Calculated properties

With DFT (r2SCAN), we obtain for Ni2Pt3Au (No. 123) an EFG tensor eigenvalue Vzz for Au of 0.45 ×10²¹ V/m² and a gold electric field gradient (EFG) asymmetry parameter of 0.00.